DFT results

N₅Ta₄ [I4/m, No. 87], V_Ta–H complex, H next to 1 N
functional: r2SCAN
ħω_min of the three H normal modes (frozen host): 89 meV
second-lowest of the three local vibrational mode energies of H (host atoms fixed): 124 meV
highest H vibrational frequency ħω in the rigid-lattice approximation: 377 meV